compound, space group, system, theory, result
ZrYAs₂, "R3̄m, no. 166", -, r2SCAN+SOC, DOS near EF (about ±0.2 eV) 0.416 states/eV per atom; average electron speed at the Fermi level 5.930 10⁵ m/s
Pb₄RuP₄, "P1, no. 1", -, BLYP, DOS near EF (about ±0.2 eV) 0.461 states/eV per atom
W₅Nb, "P3̄m1, no. 164", -, SG4, DOS near EF (about ±0.2 eV) 0.371 states/eV per atom
strontium digallide (SrGa₂), "P6/mmm, no. 191", in the LaGa₂ lattice, r²SCAN, "DOS near EF (about ±0.2 eV) 0.468 states/eV per atom; average electron speed at the Fermi level 4.994 10⁵ m/s; direction-averaged Drude plasma frequency 3.874 eV; Drude ħω_p (ab-plane component) 4.175 eV; bare c-axis plasma frequency ωp,c 3.187 eV; direction-averaged resistivity scaling figure of merit (ρ0λ) 19.52 10⁻¹⁶ Ω m²"
RhMo₃, "Pm3̄n, no. 223", -, HSE, DOS near EF (about ±0.2 eV) 1.016 states/eV per atom; polycrystalline shear modulus in the Voigt-Reuss-Hill approximation 109.5 GPa; Young's modulus (Voigt–Reuss–Hill average) 291.8 GPa; C11 538.3 GPa; C12 165.5 GPa; C44 75.54 GPa
Zr₃ScN, "Pm3̄m, no. 221", -, DFT-LDA, DOS near EF (about ±0.2 eV) 0.912 states/eV per atom
NiAuCaGe₂, "I4̄m2, no. 119", -, r²SCAN, DOS near EF (about ±0.2 eV) 0.524 states/eV per atom
SnNiMo, "P6₃/mmc, no. 194", in the NbNiSn lattice, HSE, DOS near EF (about ±0.2 eV) 0.296 states/eV per atom; spin polarisation of the electronic states near the Fermi level -4.85 %; maximum spin magnetic moment on a single atom 1.262 μB
Ga₂InPSb₂, "P3m1, no. 156", -, r2SCAN+SOC, DOS near EF (about ±0.2 eV) 0.067 states/eV per atom
In₂GaAsBi₂, "I4̄m2, no. 119", in the In₂GaAsSb₂ lattice, GGA-PBEsol, DOS near EF (about ±0.2 eV) 0.063 states/eV per atom
Ag₂BaSi₂, "I4/mmm, no. 139", -, BEEF-vdW, DOS near EF (about ±0.2 eV) 0.373 states/eV per atom
Ti5Cu, Cmmm, -, SG4, DOS near EF (about ±0.2 eV) 1.493 states/eV per atom